DFT results

DFT (r2SCAN) run on tetragonal AuLa₆Pd (I4/mmm) finished: imaginary part of the dielectric constant due to interband transitions at 0.5 eV = 90, imaginary part of the dielectric constant due to interband transitions at 0.75 eV = 68, imaginary part of the dielectric constant due to interband transitions at 1 eV = 46, imaginary part of the dielectric constant due to interband transitions at 1.25 eV = 45, imaginary part of the dielectric constant due to interband transitions at 1.5 eV = 40, imaginary part of the dielectric constant due to interband transitions at 2 eV = 20
DFT (r2SCAN) run on Y2CuGa2 (C2/m) finished: imaginary part of the dielectric constant due to interband transitions at 3 eV = 8.8, imaginary part of the dielectric constant due to interband transitions at 5 eV = 9.0